Simulation summary

Within r²SCAN, Y15CoSe16S16 (space group P1) is found to have a calculated band gap Eg of 0.5 eV.